With r²SCAN, we obtain for S segregated at the Σ9 (114)[1-10] symmetric tilt grain boundary in fcc Rh (1.23 nm² per solute atom) (remark: only its sign was checked against measurements; the host has moments that may be an artifact; the fracture surfaces are metastable) a Rice-Wang change in the work of separation per solute atom (negative if embrittling) (solute left where the cleavage finds it) of -1.89 eV and a change in the work of separation per area (solute left where the cleavage finds it) of -0.25 J/m².

Calculations on Zn at the bcc Mo Σ17 (530)[001] symmetric tilt grain boundary (0.87 nm² per solute atom) with r²SCAN (remark: only its sign was checked against measurements) yield a Rice-Wang change in the work of separation per solute atom (negative if embrittling) (solute at its most stable site on either fracture surface) of -1.23 eV and a change in the work of separation per area (solute at its most stable site on either fracture surface) of -0.23 J/m².

With RPBE, we obtain for the interfacial boron interstitial in coincidence-matched Al₃Sc(111)/TiN(111) with the TiN slab terminated by Ti (1 solute per 0.87 nm², 1:4 surface unit cell match, twist angle 0°, TiN strain -3.4% and -3.4%) (remark: the same calculation in r2SCAN missed its lab check; an idealized interface, with no sites tried inside the TiN; the conductor would break within itself first) a Rice-Wang change in the work of separation per solute atom (negative if embrittling) (solute on the Al3Sc fracture surface) of -0.35 eV.

Calculations on S at the coincidence interface of Ru(0001) with Al-terminated α-Al2O3(0001) (1 solute per 0.76 nm², 3:1 surface unit cell match, twist angle 30°, Al₂O₃ strain -1.6% and -1.6%) with GGA-PBEsol (remark: the same calculation in r2SCAN missed its lab check; an idealized interface, with no sites tried inside the Al2O3; the cell's two interfaces act on each other across the thin layer; a lower structure may exist) yield a Rice-Wang change in the work of separation per solute atom (negative if embrittling) (solute on the Ru fracture surface) of -2.81 eV.

With r²SCAN, we obtain for Cl substituting for Ru at the coincidence interface of RuAl(110) with Ti-terminated TiN(111) (1 solute per 1.64 nm², 13:21 surface unit cell match, twist angle 11.3°, TiN strain 1.7% and -1.2%) (remark: this method missed its lab check; an idealized interface, with no sites tried inside the TiN; the conductor would break within itself first) a Rice-Wang change in the work of separation per solute atom (negative if embrittling) (solute on the RuAl fracture surface) of -3.40 eV and a change in the work of separation per area (solute on the RuAl fracture surface) of -0.33 J/m².

Calculations on Al substituting for Si at the Σ9 (221)[1-10] symmetric tilt grain boundary in fluorite CoSi2 (one solute atom per 1.27 nm²) with GGA-PBEsol (remark: not checked against measurements) yield a Rice-Wang change in the work of separation per solute atom (negative if embrittling) (solute at its most stable site on either fracture surface) of 0.27 eV.

With RPBE, we obtain for chlorine at the coincidence-lattice interface of copper (111) with the tantalum-terminated (0001) face of WC-type TaN (1 solute per 0.66 nm², 4:3 surface unit cell match, twist angle 30°, TaN strain -0.6% and -0.6%) (remark: the same calculation in r2SCAN missed its lab check; an idealized interface, with no sites tried inside the TaN; the conductor would break within itself first) a Rice-Wang change in the work of separation per solute atom (negative if embrittling) (solute on the Cu fracture surface) of -2.89 eV.

Calculations on N-doped Σ5 (001) twist grain boundary in fcc Ir (0.74 nm² per solute atom) with r²SCAN (remark: only its sign was checked against measurements) yield a Rice-Wang change in the work of separation per solute atom (negative if embrittling) (solute at its most stable site on either fracture surface) of -2.17 eV and a change in the work of separation per area (solute at its most stable site on either fracture surface) of -0.47 J/m².

Calculations on Co at the coincidence interface of Cu(111) with N-terminated TiN(111) (one solute atom per 0.66 nm², matched at 4:3 surface cells, rotated by 30°, TiN strained by -2.4% and -2.4%) with GGA-PBEsol (remark: the same calculation in r2SCAN missed its lab check; an idealized interface, with no sites tried inside the TiN) yield a Rice-Wang change in the work of separation per solute atom (negative if embrittling) (solute on the TiN fracture surface) of -0.93 eV.

Calculations on carbon segregated at the Ru(0001)∥O-terminated α-quartz SiO₂(0001) coincidence interface (1 solute per 0.82 nm², 13:4 surface unit cell match, twist angle 13.9°, SiO₂ strain -0.9% and -0.9%) with GGA-PBEsol (remark: the same calculation in r2SCAN missed its lab check; an idealized interface, with no sites tried inside the SiO2; the fracture surfaces are metastable; the bare oxygen-rich face may have a lower form) yield a Rice-Wang change in the work of separation per solute atom (negative if embrittling) (solute on the Ru fracture surface) of -0.48 eV.

With r²SCAN, we obtain for interstitial C at the tetragonal MoSi₂(110)/Si-terminated 3C-SiC(111) coincidence interface (1 solute per 0.71 nm², 4:9 surface unit cell match, twist angle 0.1°, SiC strain -2% and -2.3%) (remark: this method missed its lab check; an idealized interface, with no sites tried inside the SiC) a Rice-Wang change in the work of separation per solute atom (negative if embrittling) (solute on the MoSi2 fracture surface) of 0.56 eV and a change in the work of separation per area (solute on the MoSi2 fracture surface) of 0.13 J/m².

Calculations on Cl substituting for Ti at the metastable form of the coincidence interface of C54 TiSi2(001) with N-terminated TiN(111) (one solute atom per 1.38 nm², matched at 7:19 surface cells, rotated by 4.2°, TiN strained by -3.1% and -3.6%, with a the shortest axis and c the longest) with r²SCAN (remark: this method missed its lab check; an idealized interface, with no sites tried inside the TiN; the clean interface may be only metastable; the fracture surfaces are metastable; the host has moments that may be an artifact; the conductor would break within itself first) yield a Rice-Wang change in the work of separation per solute atom (negative if embrittling) (solute on the TiSi2 fracture surface) of -5.53 eV and a change in the work of separation per area (solute on the TiSi2 fracture surface) of -0.64 J/m².

With r²SCAN, we obtain for C at the Cu(111)/β-Si₃N₄(0001) coincidence interface (1 solute per 0.50 nm², 9:1 surface unit cell match, twist angle 0°, Si₃N₄ strain -0.3% and -0.3%) (remark: this method missed its lab check; an idealized interface, with no sites tried inside the Si3N4; the conductor would break within itself first; the fracture surfaces are metastable; includes a transfer of charge that parted faces wouldn't have) a Rice-Wang change in the work of separation per solute atom (negative if embrittling) (solute on the Si3N4 fracture surface) of -0.34 eV and a change in the work of separation per area (solute on the Si3N4 fracture surface) of -0.11 J/m².

Calculations on Si at the coincidence interface between Ru(0001) and bcc Ta(110) (one impurity atom per 0.76 nm², near-coincidence match of 6:5 surface cells, in-plane rotation 19.5°, misfit accommodated by straining the tantalum 0.2% and -1.8%) with RPBE (remark: the same calculation in r2SCAN missed its lab check; an idealized interface, with no sites tried inside the Ta; the conductor would break within itself first) yield a Rice-Wang change in the work of separation per solute atom (negative if embrittling) (solute on the Ru fracture surface) of -0.63 eV.

Calculations on N segregated to the Rh(111)/Ru(0001) coherent interface (one impurity atom per 0.75 nm², near-coincidence match of 1:1 surface cells, in-plane rotation 0°, misfit accommodated by straining the ruthenium -0.6% and -0.6%) with RPBE (remark: the same calculation in r2SCAN missed its lab check; an idealized interface, with no sites tried inside the Ru; the conductor would break within itself first) yield a Rice-Wang change in the work of separation per solute atom (negative if embrittling) (solute on the Ru fracture surface) of -2.70 eV.

With RPBE, we obtain for Ni at the coincidence-lattice interface between Cu(111) and Si-terminated 3C-SiC(111) (1 solute per 0.72 nm², 13:9 surface unit cell match, twist angle 13.9°, SiC strain -1.4% and -1.4%) (remark: the same calculation in r2SCAN missed its lab check; an idealized interface, with no sites tried inside the SiC; the conductor would break within itself first; includes a transfer of charge that parted faces wouldn't have) a Rice-Wang change in the work of separation per solute atom (negative if embrittling) (solute on the SiC fracture surface) of 0.19 eV.

Calculations on the Σ5 (310)[001] symmetric tilt coincidence-site-lattice boundary in CsCl-type IrAl with Cu occupying the Al site (0.85 nm² per solute atom) with GGA-PBEsol (remark: not checked against measurements) yield a Rice-Wang change in the work of separation per solute atom (negative if embrittling) (solute at its most stable site on either fracture surface) of 0.75 eV.

With GGA-PBEsol, we obtain for S at the coincidence interface between Rh(111) and bcc Ta(110) (one impurity atom per 0.75 nm², near-coincidence match of 6:5 surface cells, in-plane rotation 19.5°, misfit accommodated by straining the tantalum -0.4% and -2.4%) (remark: the same calculation in r2SCAN missed its lab check; an idealized interface, with no sites tried inside the Ta; the conductor would break within itself first) a Rice-Wang change in the work of separation per solute atom (negative if embrittling) (solute on the Ta fracture surface) of -3.26 eV.

Calculations on C at the (11-24)[1-100] symmetric tilt grain boundary in hcp Ru (one solute atom per 0.65 nm²) with RPBE (remark: only its sign in r2SCAN was checked against measurements) yield a Rice-Wang change in the work of separation per solute atom (negative if embrittling) (solute left where the cleavage finds it) of -0.34 eV.

With r²SCAN, we obtain for the Σ5 (310)[001] symmetric tilt coincidence-site-lattice boundary in CsCl-type RhAl with Mo occupying the Al site (0.84 nm² per solute atom) (remark: not checked against measurements) a Rice-Wang change in the work of separation per solute atom (negative if embrittling) (solute at its most stable site on either fracture surface) of 0.42 eV, a change in the work of separation per area (solute at its most stable site on either fracture surface) of 0.08 J/m² and a free-surface segregation energy from a substitutional site in bulk RhAl (negative if bound) (solute at its most stable site on either fracture surface) of -0.87 eV.

With r²SCAN, we obtain for Ag-for-Si substitution at the (110) twin interface in MnP-type NiSi (0.68 nm² per solute atom) (remark: not checked against measurements; the fracture surfaces are metastable) a Rice-Wang change in the work of separation per solute atom (negative if embrittling) (solute at its most stable site on either fracture surface) of -0.85 eV, a change in the work of separation per area (solute at its most stable site on either fracture surface) of -0.20 J/m² and a free-surface segregation energy from a substitutional site in bulk NiSi (negative if bound) (solute at its most stable site on either fracture surface) of -1.37 eV.

Calculations on interstitial H at the coincidence interface of Al3Sc(111) with O-terminated α-quartz SiO2(0001) (one solute atom per 0.87 nm², matched at 3:4 surface cells, rotated by 30°, SiO2 strained by 1.7% and 1.7%) with r²SCAN (remark: this method missed its lab check; an idealized interface, with no sites tried inside the SiO2; the partner has distorted; a lower structure may exist; the conductor would break within itself first; the fracture surfaces are metastable; the bare oxygen-rich face may have a lower form) yield a Rice-Wang change in the work of separation per solute atom (negative if embrittling) (solute on the Al3Sc fracture surface) of 0.08 eV and a change in the work of separation per area (solute on the Al3Sc fracture surface) of 0.01 J/m².

Calculations on Bi at the fcc Cu Σ5 (210)[001] symmetric tilt GB (0.86 nm² per solute atom) with GGA-PBEsol (remark: only its sign in r2SCAN was checked against measurements) yield a Rice-Wang change in the work of separation per solute atom (negative if embrittling) (solute left where the cleavage finds it) of -1.74 eV.

With r²SCAN, we obtain for Ru at the coincidence interface between Cu(111) and bcc Ta(110) (one impurity atom per 0.78 nm², near-coincidence match of 14:10 surface cells, in-plane rotation 10.2°, misfit accommodated by straining the tantalum 3.1% and -2.7%) (remark: this method missed its lab check; an idealized interface, with no sites tried inside the Ta; the conductor would break within itself first) a Rice-Wang change in the work of separation per solute atom (negative if embrittling) (solute on the Cu fracture surface) of 1.36 eV and a change in the work of separation per area (solute on the Cu fracture surface) of 0.28 J/m².